Computed values

Crystal	Symmetry	System	Method	Result
chromium trichloride	-	sheet	DFT (PBEsol)	ionization potential 6.47 eV
Ga2Al2PAs3	Amm2	-	hybrid DFT (HSE06)	calculated electronic band gap 1.89 eV